Computed values

According to r2SCAN+rVV10, As5 Te1 Y6 [C2/m, monoclinic] has a ΔE_f of -1.82 eV/atom.
According to r²SCAN, a (110)-oriented surface of Mg1 Rh1 Sc4 [F-43m, cubic] has a vacuum work function of 3.53 eV.
At the DD-RSH-CAM level, Al2 Ca4 O11 Si2 [C2, monoclinic] shows a calculated DD-RSH-CAM minimum direct gap minus fundamental gap of 0.00 eV.
According to r2SCAN+U, Mn5O8 [C2/m] has a crystal elongation from the Wulff construction of 1.011, a degree of flatness of the equilibrium particle shape of 1.33, a percentage of total facet area from the dominant form in the equilibrium morphology of 30 %, a weighted surface energy of the Wulff shape of 1.04 J/m2, a ΔE_f (5 nm particle) of -1.888 eV/atom and a sphericity of the Wulff shape of 0.92.